DFT results

LAK on r2SCAN geometries predicts that an In atom (bonded to 4 O and 1 H; to 5 O without the defect; 2.23 Å from the defect) at an O vacancy holding one H (charge +1; as H on metal; the missing O was bonded to 3 In and 1 Ga; nearest metals In at 2.1 Å, Ga at 2.2 Å, In at 2.3 Å, In at 2.7 Å and Zn at 3.0 Å) in a-InGaZnO (In:Ga:Zn = 4:1:1) (remark: such values missed their lab check, which had only other elements; a learned potential made the glass) has a quadrupole coupling C_Q of ¹¹⁵In of 287 MHz.
LAK on r2SCAN geometries predicts that an In atom (bonded to 6 O; 3.86 Å from the defect) at an O vacancy (charge 0; the missing O was bonded to 3 In and 1 Ga; nearest metals In at 1.8 Å, Ga at 1.9 Å, In at 2.6 Å, In at 3.4 Å and In at 3.6 Å) in amorphous In-Ga-Zn oxide (In:Ga:Zn = 2:1:1) (remark: such values missed their lab check, which had only other elements; a learned potential made the glass) has a quadrupole coupling C_Q of ¹¹⁵In of -197 MHz.